DFT results

Al(C2H5)(acac) adsorbed on Al/Cu-terminated η2-CuAl(001) (axes b < c < a) (acac: acetylacetonate) was studied in rev-vdW-DF2, where its d_max(Al-O) within the adsorbate equals 1.88 Å and its d_max(C-O) within the adsorbate equals 1.50 Å.